Task: estimate the DFT (r2SCAN) result for the 99Ru Mössbauer parameters of Rh3RuHf4 in I4/mmm.
Answer: δ_IS (Ru, rel. to Ru metal) -0.03 mm/s, ruthenium nuclear quadrupole coupling e²Qq -0.01 mm/s, EFG tensor eigenvalue V_zz for Ru -0.088 ×10²¹ V/m² and electric field gradient asymmetry η at the ruthenium nucleus 0.00